DFT results

crystal; symmetry; system; theory; remark; result
tetragonal ordered Ti0.5Hf0.5CuGe2; P4mm; -; r2SCAN-L; doubtful: it includes the strain energy of another functional's geometry; formation energy -0.3 eV/atom
trigonal elemental selenium; -; -2.25% biaxial strain in the (10-10) plane; vdW-DF2; -; "energy relative to the unstrained cell 4.132 meV/atom; mean in-plane stress, positive in tension -0.930 GPa"